Calculated properties

[PET-OMat-S (machine-learned potential)] SnPb4S2Se3 (space group Imm2) (remark: doubtful: the cell and its end members may not have kept one structure): energy of mixing from Pb5S2Se3 and Sn5S2Se3 in the Immm structure = 4.108 meV/atom